{"compound": "monoclinic Hf2ZrSe6", "space_group": "C2/m", "system": "ultrathin sheet, 3 layers", "method": "DFT (PBEsol)", "ionization potential [eV]": 5.45}
{"compound": "rhombohedral PbCdTe2", "space_group": "R3m", "system": "ultrathin sheet, 2 layers", "method": "HSE06@PBE", "remark": "doubtful: the k-mesh, or the interpolation on it, may be too coarse", "ionization potential [eV]": 5.67}
{"compound": "CaMg2Sb2", "system": "(0001) thin film, about 8 Å thick, with Cd for the outermost Mg", "method": "HSE06@PBE", "ionization potential [eV]": 4.38}
{"compound": "chalcopyrite copper aluminum disulfide", "system": "(110) slab, 7.5 Å film", "method": "DFT (PBEsol)", "ionization potential [eV]": 5.57}
{"compound": "monoclinic In4GaP4As", "space_group": "Cm", "system": "(010) slab, 6.2 Å film", "method": "DFT (PBEsol)", "ionization potential [eV]": 5.20}
{"compound": "trigonal B2NP", "space_group": "P3m1", "system": "(11-20) slab, 5.8 Å film", "method": "DFT (PBE)", "ionization potential [eV]": 5.27}
{"compound": "monoclinic Li4SiGeO6", "space_group": "Cm", "system": "(010) slab, 4.7 Å film", "method": "HSE06@PBE", "ionization potential [eV]": 7.23}
{"compound": "Janus SnSSe", "space_group": "P3m1", "system": "ultrathin sheet, 2 layers", "method": "PBE+D3(BJ)", "remark": "doubtful", "ionization potential [eV]": 6.36}
{"compound": "rock salt zinc oxide", "system": "(110) slab, 6.0 Å film", "method": "DFT (PBEsol)", "ionization potential [eV]": 5.25, "experimental value": "ZnO (P63mc): ionisation energy 7.47 eV (valence band maximum relative to vacuum)"}
{"compound": "half-Heusler TiPtGe", "space_group": "F-43m", "system": "(110) surface, 4.2 Å film", "method": "hybrid DFT (HSE06)", "remark": "doubtful: the step to a band edge, which was taken from another method's bands, may not hold here", "ionization potential [eV]": 4.42}
{"compound": "monoclinic Hf3ZrS8", "space_group": "P2/m", "system": "ultrathin sheet, 2 layers", "method": "HSE06@PBE", "ionization potential [eV]": 6.88}
{"compound": "BiSbSeTe2", "space_group": "C2/m", "system": "sheet, 2 layers", "method": "r2SCAN+rVV10", "ionization potential [eV]": 5.06}
{"compound": "trigonal lead bromide (PbBr2)", "space_group": "P-3m1", "system": "ultrathin sheet, 3 layers", "method": "DFT (PBE)", "ionization potential [eV]": 6.84}
{"compound": "trigonal lanthanum yttrium oxide (LaYO3)", "space_group": "P3m1", "system": "(11-20) slab, 7.6 Å film", "method": "HSE06@PBE", "ionization potential [eV]": 5.37}
{"compound": "rhombohedral antimony triiodide", "space_group": "R-3", "system": "ultrathin sheet, 2 layers", "method": "DFT-LDA", "ionization potential [eV]": 6.21}
{"compound": "hexagonal indium nitride", "system": "(11-20) slab, 9.0 Å film", "method": "DFT (PBE)", "ionization potential [eV]": 5.35}